Computed values

We ran Boltzmann equation in r2SCAN+U on Ta2V4O9 in P3c1 (remark: without scattering by spins) and found that its κL,max/κL,min at room temperature from the r²SCAN+U phonon BTE is 1.06, its κ_lat along the lowest-conductivity axis (T = 300 K, BTE, r²SCAN+U) is 11.97 W/(m·K), its κl,avg (300 K, phonon BTE, r2SCAN+U) is 12.21 W/(m·K) and its average lattice thermal conductivity at room temperature for a grain size of 50 nm (r2SCAN+U) is 4.3 W/(m·K).
When platinum vanadium oxide (PtVO4) in P-421m is calculated with Boltzmann equation in r2SCAN+U (remark: without scattering by spins), the κL,max/κL,min at room temperature from the r²SCAN+U phonon BTE is 1.35, the κ_lat along the lowest-conductivity axis (T = 300 K, BTE, r²SCAN+U) is 24.64 W/(m·K) and the average lattice thermal conductivity at room temperature (r2SCAN+U) is 27.5 W/(m·K).